Computed values

Task: estimate the DFT (r2SCAN) result for diffusion of the pair of substitutional Cl and a vacancy on Al sites along the Σ5 (310)[001] symmetric tilt grain boundary in θ-CuAl2 (remark: not checked against measurements).
Answer: energy change on moving the defect from bulk CuAl2 to the boundary (negative if energetically favourable) -1.60 eV